Computed values

| Compound | Space group | System | Method | Lattice thermal conductivity within one 100 nm grain (a) [W/(m K)] | Lattice thermal conductivity within one 100 nm grain (b) [W/(m K)] | Lattice thermal conductivity within one 100 nm grain (c) [W/(m K)] |
|---|---|---|---|---|---|---|
| Cs₂CeCl₆ | P3̄m1, trigonal | for T = 300 K | r²SCAN+rVV10 | 0.51 | 0.51 | 0.40 |
| 2H-LaBr₂ | - | for T = 300 K | r²SCAN+rVV10 | 4.4 | 4.4 | 0.61 |
| ZnGaON | Pmc2₁, orthorhombic | for T = 300 K | DFT-r2SCAN | 18 | 12 | 16 |
| Pb₂O₃ | P2₁/c, monoclinic | for T = 600 K | DFT-r2SCAN | 1.0 | 1.2 | 1.2 |
| Sr₂ZnWO₆ | P2₁/c, monoclinic | for T = 300 K | DFT-r2SCAN | 2.3 | 2.3 | 2.3 |
| KNiIO₆ | P312, trigonal | for T = 300 K | DFT-r2SCAN | 9.2 | 9.2 | 1.1 |
| PtSi₃As₂ | P1, triclinic | for T = 300 K | DFT-r2SCAN | 8.2 | 8.7 | 8.1 |
| RbDyO₂ | R3̄m, rhombohedral | for T = 300 K | DFT-r2SCAN | 7.5 | 7.5 | 3.1 |